Calculated properties

Crystal & Space group & Theory & Magnetic moment [μB per atom] \\
\hline
FePdPt$_{2}$ & #123 & DFT-HSE06 & 1.27 \\